Calculations on the (001) orthorhombic RuNi₃ surface [Pmmn, #59] (t_film = 8.6 Å) with PBE (remark: doubtful: it includes the strain energy of another functional's geometry) yield a surface energy σ of 2.42 J/m^2.
With PET-OMat-S+D3(BJ) (machine-learned potential), we obtain for the (10-10) hexagonal CdTe surface (t_film = 12.1 Å) a surface energy σ of 0.33 J/m^2.
Calculations on the (001) rock salt PbTe surface [Fm-3m, #225] (t_film = 16.1 Å) with PBE (remark: doubtful: it includes the strain energy of another functional's geometry) yield a surface energy σ of 0.16 J/m^2.
With PET-OMat-S (machine-learned potential), we obtain for the (10-10) surface of Mo3CrN4 [P-3m1] (7.4 Å film) a surface energy σ of 1.71 J/m^2.
With LDA, we obtain for the (11-20) surface of CdZnTe2 [P3m1] (8.8 Å film) (remark: doubtful: it includes the strain energy of another functional's geometry) a surface energy σ of 0.31 J/m^2.
With PBE, we obtain for the (11-20) surface of EuGe2-type CaSi2 [P-3m1] (9.7 Å film) a surface energy σ of 0.78 J/m^2.
With PBEsol, we obtain for the (11-20) rhombohedral CuInSe₂ surface [R3m, #160] (t_film = 4.1 Å) a surface energy σ of 0.29 J/m^2.
Calculations on the (100) tetragonal ordered MgS₀.₈Te₀.₂ surface [I-4m2, #119] (t_film = 4.1 Å) with PBEsol yield a surface energy σ of 0.46 J/m^2.
Calculations on the (11-20) rhombohedral CdSnSb₂ surface [R3m, #160] (t_film = 4.6 Å) with PBEsol yield a surface energy σ of 0.35 J/m^2.
With LDA, we obtain for the (010) monoclinic ordered ZrSi₀.₅Ge₀.₅ surface [P2₁/m, #11] (t_film = 7.7 Å) (remark: doubtful: it includes the strain energy of another functional's geometry) a surface energy σ of 2.02 J/m^2.
Calculations on the (100) surface of VNbO4 [Imm2] (6.0 Å film) with MACE-MPA-0 (machine-learned potential) yield a surface energy σ of 0.46 J/m^2.
With PBEsol, we obtain for the (100) orthorhombic ordered RuP₀.₅As₀.₅ surface [Pmn2₁, #31] (t_film = 6.4 Å) a surface energy σ of 1.67 J/m^2.